DFT results

Within DFT (LDA), Pb2Sr2O3S (Fmm2) is found to have a directionally averaged hole effective mass (harmonic mean) of 0.296 mₑ.

ordered Hf0.5Zr0.25Ti0.25O2 (Pmm2) was studied in DFT (PBE), where its electron effective mass m* equals 1.32 mₑ.

Within PBE+D3(BJ), ZnCu3O4 (I4mm) (on the lattice of ZnSn3O4) (remark: without LO-TO splitting) is found to have a highest-frequency Γ mode without LO–TO splitting of 602 cm^-1.

Ti2SnBaO6 (P4/mmm) was studied in DFT (PBE) (remark: without LO-TO splitting), where its highest-frequency Γ mode without LO–TO splitting equals 671 cm^-1.